DFT results

Crystal  Case  Theory  Remark  Result
bare Rh(111)  ordered monolayer of the thiol C12H10S (R-SH → RS* + ½ H2, R = biphenyl-4-yl), 3.22 molecules per nm², 1 per cell  BEEF-vdW on rev-vdW-DF2 geometries  this kind of calculation missed its lab check; such changes were mostly too negative  work function shift ΔΦ on coating -1.34 eV
bare Al(111) substrate  ordered monolayer of the thiol C6H5F9S (R-SH → RS* + ½ H2, R = 1H,1H,2H,2H-perfluorohexyl), surface density 2.9 molecules per nm², 1 in each cell  r2SCAN+rVV10 on rev-vdW-DF2 geometries  this kind of calculation missed its lab check; such changes were mostly too negative; a thicker slab binds a little more weakly  work function shift ΔΦ on coating 0.15 eV
bare ZnO(10-10) in the wurtzite structure  ordered monolayer of the thiol C7H8S (R-SH → RS* + H*, R = benzyl, H* on a surface anion), surface density 3.98 molecules per nm², 2 in each cell  optB88-vdW on rev-vdW-DF2 geometries  this kind of calculation missed its lab check; such changes were mostly too negative  ΔWF upon coating (vacuum-level offset, band bending not included) -0.63 eV
bare TiC(100)  ordered monolayer of the thiol C4H10S (R-SH → RS* + ½ H2, R = butyl), 3.57 molecules per nm², 1 per cell  r2SCAN+rVV10 on rev-vdW-DF2 geometries  this kind of calculation missed its lab check; such changes were mostly too negative  work function shift ΔΦ on coating -1.85 eV
bare Ta(110) substrate  ordered monolayer of the amine C18H39N (R-NH2 → RNH2*, R = octadecyl), surface density 3.72 molecules per nm², 2 in each cell  optB88-vdW on rev-vdW-DF2 geometries  this kind of calculation missed its lab check; such changes were mostly too negative; noisy by about 0.05 eV  work function shift ΔΦ on coating -2.57 eV
bare Ir(111)  ordered monolayer of the carboxylic acid C13H26O2 (R-COOH → RCOO* + ½ H2, R = dodecyl), 3.93 molecules per nm², 1 per cell  rev-vdW-DF2  this kind of calculation missed its lab check; such changes were mostly too negative  work function shift ΔΦ on coating -1.98 eV
clean RuAl(110)  ordered monolayer of the phosphonic acid C4H11O3P (R-PO(OH)2 → RPO3H* + ½ H2, R = butyl), surface density 3.99 molecules per nm², 1 in each cell  rev-vdW-DF2  this kind of calculation missed its lab check; r2SCAN+rVV10's magnetism here may be an artefact; such changes were mostly too negative  work function shift ΔΦ on coating -1.06 eV
clean hexagonal La2O3(0001)  ordered monolayer of the thiol C8H18S (R-SH → RS* + H*, R = octyl, H* on a surface anion), surface density 4.99 molecules per nm², 2 in each cell  rev-vdW-DF2  this kind of calculation missed its lab check; such changes were mostly too negative; includes a rearrangement of the surface  ΔWF upon coating (vacuum-level offset, band bending not included) -0.26 eV